Calculated properties

Crystal  Symmetry  Theory  Result
LaVN3  P1  r2SCAN  K/G 1.88; longitudinal sound velocity v_L 6.10 km/s; transverse elastic wave velocity v_t 3.41 km/s; mean acoustic wave velocity 3.79 km/s; Debye temperature (Θ_D) 482 K; minimum lattice thermal conductivity κ_min 1.3 W/mK
Ca-Ni-Al compound CaNiAl9  P6_3/mmc  r2SCAN  ω_p 4.63 eV; rms electron group velocity at E_F 7.18 ×10⁵ m/s; bulk resistivity × electron mean free path 17.3 ×10⁻¹⁶ Ω m²; smallest intraband plasma frequency 4.51 eV; largest intraband plasma frequency 4.86 eV; figure of merit ρλ along the optimal transport axis 16.4 ×10⁻¹⁶ Ω m²
Br2 Cl2 Ni1 Rb2  Cmmm  r2SCAN+U+rVV10  number of electrons in occupied 4p states per Rb atom 6.0; normalized first moment of the occupied Rb 4p projected density of states about the VBM -9.18 eV; number of electrons in occupied 3d states per Ni atom 8.3; normalized first moment of the occupied Ni 3d projected density of states about the VBM -3.76 eV; number of electrons in occupied 4p states per Br atom 5.6; normalized first moment of the occupied Br 4p projected density of states about the VBM -1.32 eV
zinc diacetate dihydrate (C4H10O6Zn)  C2/c  HSE06  calculated smallest direct band-gap energy E_g,dir 7.00 eV; bandgap calculated with spin–orbit coupling (SOC) 7.00 eV
Y5NiRu4  P4/mmm  r2SCAN  average Bader volume of Y 14.6 Å³; average Bader volume of Ni 21.8 Å³; average Bader volume of Ru 24.9 Å³
Np1 S1 Se2  P2_1/m  r2SCAN+rVV10  distance to the convex hull 1 meV atom⁻¹; cohesive energy E_c 4.68 eV/atom; D_calc 6.93 g cm⁻³; spin-orbit-corrected formation energy per atom -1.320 eV/atom
B2 Ca1 S6 Sn1  R-3  r2SCAN  ΔH_f -0.81 eV/atom
rhodium zinc germanide (Rh5Zn4Ge)  P4/mmm  r2SCAN  ω_p 5.21 eV; rms electron group velocity at E_F 6.59 ×10⁵ m/s; bulk resistivity × electron mean free path 12.5 ×10⁻¹⁶ Ω m²; smallest intraband plasma frequency 3.81 eV; largest intraband plasma frequency 5.78 eV; figure of merit ρλ along the optimal transport axis 10.0 ×10⁻¹⁶ Ω m²
YbCu3Mn4O12  Im-3  r2SCAN+U  principal component of the electric field gradient at the copper site -10.3 ×10²¹ V/m²; EFG asymmetry (Cu) 0.26; absolute value of the nuclear quadrupole coupling constant of copper 55.0 MHz; highest-frequency Cu NQR line 27.8 MHz; principal component of the electric field gradient at the manganese site -1.29 ×10²¹ V/m²; EFG asymmetry (Mn) 0.13
LiMn2F6  C2  r2SCAN+U  magnetization M 1.00 μ_B/atom
RuBi4  P4/nbm  r2SCAN+rVV10  g(E_F) 0.52 per eV per atom
strontium calcium vanadium oxide (SrCa3V4O12)  Pm  r2SCAN+U  average Bader volume of Sr 14.5 Å³; average Bader volume of Ca 11.4 Å³; average Bader volume of V 6.7 Å³; average Bader volume of O 12.0 Å³